transition-state theory on rev-vdW-DF2//r2SCAN+rVV10 run on monolayer WS2, etch step ClF3(g) → ClF2 (near the surface, with no covalent bond to it) + F (on 1 S), where the ClF2 is held as an anion (ClF3 breaking its Cl-F bond), 1.39 nm² cell (remark: not checked against measurements) finished: log10 reaction rate (s⁻¹ per free site, from gas, 1 Torr, 250 °C) = 3.8, log10 reaction rate (s⁻¹ per free site, from gas, 1 Torr, 600 °C) = 3.4, log₁₀[k(25 °C)/s⁻¹] for reaction from the adsorbed complex = 10.1, log₁₀[k(250 °C)/s⁻¹] for reaction from the adsorbed complex = 11.3, log₁₀[k(600 °C)/s⁻¹] for reaction from the adsorbed complex = 12.0
ωB97M-V/SMD//B3LYP-D4 run on third transition state in the aqueous cleavage of the Ge-Si bond of GeH(OH)2-SiH3 (a cluster model of SiGe) by F⁻, 3 further explicit waters, etchant at 1 mol/L, associative path; at this point: H transfer finished: intrinsic atomic orbital (IAO) charge on the Ge center = 1.51 e, partial charge on the leaving silicon from intrinsic atomic orbital analysis = -0.04 e
r2SCAN+rVV10 run on Ce-alloyed polar Pca2₁ HfO2 with Ce on 18.8% of cation sites, stress-free, one quasi-random Hf26Ce6O64 cell, lowest unconstrained path found for polarization reversal in 32 formula units (remark: the saddle is unconfirmed) finished: volume per cation at the transition state = 34.51 Å^3, calculated band gap E_g (at the transition state) = 2.20 eV
scalar-relativistic r2SCAN run on an isolated pair of neutral Ne and Ga atoms, lowest electronic state found finished: energy of the highest occupied orbital at an internuclear distance of 1.6 Å = -2.86 eV, energy of the highest occupied orbital at an internuclear distance of 1.8 Å = -2.91 eV, energy of the highest occupied orbital at an internuclear distance of 2 Å = -2.97 eV, energy of the highest occupied orbital at an internuclear distance of 2.2 Å = -3.02 eV, energy of the highest occupied orbital at an internuclear distance of 2.4 Å = -3.07 eV, energy of the highest occupied orbital at an internuclear distance of 2.6 Å = -3.11 eV
r2SCAN+rVV10 run on Sc-doped m-HfO2 (P21/c), 12.5 cat% Sc, with 3.12% compensating O vacancies, clamped to the polar phase's (001) plane at -2% biaxial strain, in its own lowest orientation, one quasi-random Hf28Sc4O62 cell finished: beta angle of the monoclinic unit cell = 98.1 °, volume per cation site = 33.25 Å^3, average biaxial film stress σ_f (compressive negative) = -10.1 GPa
r2SCAN on r2SCAN+rVV10 geometries run on Mo(110) with half a monolayer of O adsorbed at three-fold hollows in a (2×1) pattern, C atom (bonded to H and 2 C; one of 3 alike) of intact adsorbed pyridine, coverage 0.89 per nm² finished: initial-state Bader charge of C (no core hole) = 0.00 e, final-state partial charge on C from Bader analysis, including the charge of the core hole = -1.26 e, number of electrons gained by the adsorbate on core-hole formation from Bader analysis, which overestimates the charge transfer = 0.83, difference between the highest and lowest initial-state C 1s shifts of like atoms = 0.28 eV
HSE06-D3(BJ)//r2SCAN+rVV10 run on (2×1) Ge(100) with one hydrogen atom chemisorbed on each atom of the surface dimers, etch step (*Ge)2GeF2 + HF(g) → (*Ge)GeF3 + *GeH (HF breaking the Ge-Ge back bond; once the site has reacted with 1 HF), 1.28 nm² cell (remark: r2SCAN+rVV10 missed its lab check on barriers) finished: activation energy E_a with respect to the adsorbed reactant state = 2.03 eV, energy of the transition state with respect to the infinitely separated reactants = 1.62 eV, back-reaction barrier = 1.57 eV
ωB97M-V//ωB97X-D3(BJ) run on the gas-phase dissociation BHCl → BCl + H (remark: not checked against measurements) finished: dissociation energy at 0 K = 2.60 eV
scalar-relativistic r2SCAN run on two-atom system of uncharged H and Pd in free space, lowest electronic state found, relative to the separate atoms (remark: not checked against measurements) finished: two-body interaction energy at 0.25 Å separation = 602.7 eV, two-body interaction energy at 0.3 Å separation = 412.7 eV, two-body interaction energy at 0.35 Å separation = 288.8 eV, two-body interaction energy at 0.4 Å separation = 204.2 eV, two-body interaction energy at 0.45 Å separation = 145.7 eV, two-body interaction energy at 0.5 Å separation = 104.8 eV
scalar-relativistic r2SCAN run on two-atom system of uncharged Kr and Cs in free space, lowest electronic state found, relative to the separate atoms (remark: not checked against measurements) finished: two-body interaction energy at 2.2 Å separation = 6.162 eV, two-body interaction energy at 2.4 Å separation = 3.320 eV, two-body interaction energy at 2.6 Å separation = 1.759 eV, two-body interaction energy at 2.8 Å separation = 0.915 eV, two-body interaction energy at 3 Å separation = 0.469 eV, two-body interaction energy at 3.25 Å separation = 0.201 eV
ωB97M-V/SMD//B3LYP-D4 run on Si–Si bond cleavage in SiH(GeH3)(SiH3)-SiH3 (SiGe cluster model) by H2O in aqueous solution, 3 further explicit waters, in pure water, direct path with no adduct (remark: this method missed its lab check) finished: activation free energy at 25 °C (largest rise from the reactants or any earlier minimum) = 143.0 kJ/mol, log10 k (Eyring, per bond, k in s⁻¹, 25 °C, pure water) = -12.3
HSE06 run on H interstitial in amorphous In-Ga-Zn-O (In:Ga:Zn = 2:2:1), mean over 3 sites with 2 Ga around the hydroxyl's O, Fermi level at the conduction band minimum, against ½H2 (remark: a learned potential made the glass; not checked against measurements) finished: formation energy of the defect in the +1 charge state = -0.66 eV
rev-vdW-DF2 run on Al(dmap) adsorbed on Al/Ni-terminated NiAl(110), dmap: 1-dimethylamino-2-propoxide (remark: this method missed its lab check) finished: formation energy (reference states: Al(s), CH4(g), H2O(g), NH3(g), H2(g)) = 1.93 eV
HSE06 + Boltzmann transport with a constant mean free path run on NaTl-type LiZn, r2SCAN structure (remark: the same calculation in r2SCAN missed its lab check) finished: weak-field ordinary Hall coefficient at 295 K = 0.514 ×10⁻¹⁰ m³/C
r2SCAN-D4//ωB97X-D3(BJ) run on reactant complex of the gas-phase abstraction Ru(PhEt)(chd) + CH3 → Ru(cyclo[CH2CHCHCHCHCH])(PhEt) + CH4, doublet; PhEt: ethylbenzene, chd: 1,3-cyclohexadiene (remark: not checked against measurements) finished: H − H(separated reactants) at 298 K = -3.3 kJ/mol
LAK on r2SCAN geometries run on a-InGaO (In:Ga = 3:1), O atom (bonded to 4 In; 3.43 Å from the defect) at an O vacancy (charge +2; the missing O was bonded to 2 In and 1 Ga; nearest metals In at 2.5 Å, In at 2.6 Å, Ga at 2.9 Å, Ga at 3.1 Å and In at 3.5 Å) (remark: such values missed their lab check; a learned potential made the glass) finished: ¹⁷O quadrupolar coupling constant C_Q = -3.50 MHz